First-principles data

## Au6Ag5Cu(001) (space group Immm), 6.1 Å slab
EAM (force field) results
surface energy: 1.01 J/m²

## LaCO(010) (space group C2/m), 4.0 Å slab
DFT-PBEsol results
electron affinity: 1.45 eV

## Zr2Pd2Cu2GaAl (space group P-4m2), neutral Pd-on-Al antisite, 32-atom cell, from the pure elements
PET-OMat-S (machine-learned potential) results
formation energy: 0.56 eV

## YSc2InN4(110) (space group Imma), 6.9 Å slab
DFT-r2SCAN results
mean distance to the nearest neighbour: 2.248 Å
distance between the film's outermost nuclei: 4.811 Å
shortest distance between two atoms: 2.130 Å

## ordered In0.25Ga0.75S (space group R3m), neutral S interstitial, 32-atom simulation cell, with respect to the elemental phases
HSE06+D3(BJ) results
remark: doubtful: it includes the strain energy of another functional's geometry
formation energy: 1.65 eV

## YScO2 (space group R-3m)
MACE-MPA-0 (machine-learned potential) results
formation energy: -2.98 eV per atom

## IrCo5Ni(100) (space group I4mm), 5.1 Å slab
DFT-HSE06 results
calculated band gap: 0.00 eV

## TaMo4CN4 (space group P3m1), P substituting for C, substitution level 1/4
DFT-r2SCAN results
lattice constant a: 2.913 Å
lattice constant c: 14.26 Å
mean distance from the doped site to its 6 nearest neighbours: 2.300 Å
change in volume per atom: 2.111 %

## HfSn4S3Se7 (space group P3m1), neutral S-on-Se antisite (site 3 of 7), 45-atom simulation cell
PBE0 results
calculated widest gap near the Fermi level: 1.651 eV
calculated gap between filled and empty levels: 1.651 eV

## MnCoGa2 (space group I4/mmm), neutral Mn-on-Ga antisite, 32-atom simulation cell, with respect to the elemental phases
SevenNet-l3i5 (machine-learned potential) results
remark: doubtful: it relaxed to a cell whose proportions differ from the given one's by over 8%
formation energy: -0.07 eV

## Ti3Br2Cl4 (space group P1)
DFT (LDA) results
remark: doubtful
hole mass (harmonic mean over directions): 0.911 m_e

## Ti2TaRu4Al (space group R3m), Nb substituting for Ta, substitution level 1/4
DFT-HSE06 results
density of states within about 0.4 eV of the Fermi level: 0.056 states/eV per atom